Calculated properties

With DFT (PBE), we obtain for a neutral vacancy on the In sublattice in rhombohedral ordered In0.5GaAl0.5O3 (space group R3) (40-atom cell, from the pure elements) a formation energy E_f of 7.42 eV.
Calculations on a neutral vacancy on the Si sublattice (next to 1 Ge, 1 Mo, 4 Si and 4 W) in tetragonal ordered W0.5Mo0.5Ge0.5Si1.5 (space group P4mm) (24-atom cell, from the pure elements) with DFT-LDA yield a formation energy E_f of 2.95 eV.
Calculations on a neutral vacancy on the Hf sublattice in cubic ordered Hf0.5Zr0.5W2 (space group F-43m) (24-atom cell, from the pure elements) with PET-OMat-S (machine-learned potential) yield a formation energy E_f of 5.36 eV.
Calculations on a neutral vacancy on the Br sublattice in rhombohedral Zn2PBr (space group R3m) (28-atom cell, from the pure elements) with PET-OMat-S (machine-learned potential) yield a formation energy E_f of 2.73 eV.
Calculations on a neutral Cr interstitial in CrFeO3 (space group R-3) (40-atom cell, from the pure elements) with DFT (PBEsol) (remark: doubtful) yield a formation energy E_f of 0.69 eV.
With DFT-LDA, we obtain for a neutral Zn vacancy (site 1 of 2) in MgCdZn4O6 (space group R3) (24-atom cell, from the pure elements) a formation energy E_f of 5.86 eV.
With LAK, we obtain for a neutral vacancy on the Al sublattice (site 4 of 4) in monoclinic ordered AlP0.75Sb0.25 (space group Cm) (32-atom cell, from the pure elements) (remark: doubtful: it includes the strain energy of another functional's geometry) a formation energy E_f of 4.91 eV.
Calculations on a neutral vacancy on the As sublattice (site 5 of 5) in triclinic Ga6As5Sb (space group P1) (24-atom cell, from the pure elements) with SevenNet-l3i5 (machine-learned potential) yield a formation energy E_f of 2.56 eV.
With DFT (PBE), we obtain for a neutral vacancy on the Si sublattice in tetragonal HfSiS (space group P4/nmm) (under -1% of biaxial strain in the (001) plane, 24-atom cell, from the pure elements) (remark: doubtful: it includes the strain energy of another functional's geometry) a formation energy E_f of 1.87 eV.
With DFT (PBEsol), we obtain for neutral Si on the Ge site in tetragonal ordered Sn0.125Ge0.125Si0.75 (space group P-42m) (32-atom cell, from the pure elements) a formation energy E_f of -0.01 eV.
Calculations on a neutral vacancy on the Cu sublattice in tetragonal CuW (space group P4/mmm) (32-atom cell, Cu-rich) with DFT (PBE) yield a formation energy E_f of 1.97 eV.
With PET-OMat-S (machine-learned potential), we obtain for a neutral La interstitial in LaAuAl3 (space group I4mm) (25-atom cell, from the pure elements) a formation energy E_f of 4.61 eV.